{"formula": "BaEuTi2O6", "sg": "P4/mmm", "case": "N_O center (site 1 of 2), 16.7% N doping", "xc": "DFT-PBEsol", "electronic density of states near the Fermi level (within about 0.4 eV) [states/eV per atom]": 0.446, "spin polarization around the Fermi energy [%]": 94.81, "net spin magnetic moment per cell [μ_B]": 6, "maximum local spin moment [μ_B]": 6.172}
{"formula": "AlCu", "sg": "R-3m", "case": "neutral V_Al center, 32 atoms per supercell", "xc": "PBE+D3(BJ)", "electronic density of states near the Fermi level (within about 0.4 eV) [states/eV per atom]": 0.353}